Simulation summary

aluminum arsenide (AlAs), Ni dopant on an Al site, charge-neutral, N↑ − N↓ = 3; PBEsol; nickel–arsenic distance for the 4 closest arsenic neighbors: 2.34 Å; Ni–As bond-stretching stiffness for each of the 4 As atoms closest to Ni: 5.1 eV/Å²